Computed values

crystal; case; functional; remark; reaction energy (from the free gas and the empty glass, negative if favourable) [eV]
amorphous La2Si2O7; reaction La-O + HCl → La-Cl + H-O of one molecule with one La-O bond, at one 2.41 Å bond picked for a low transition state, with the attacked La bonded to 7 O, and the leaving O to 1 Si and 2 La at angles of 97° and 121° to the bond; PBE0-D3(BJ) on r²SCAN+rVV10 geometries; "the same calculation in r2SCAN+rVV10 missed its lab check on reaction energies; a learned potential made the glass; other bonds change too; the search is unsure in glasses with a metal; the molecule falls apart with no barrier; the attacked bond doesn't fully break"; -1.47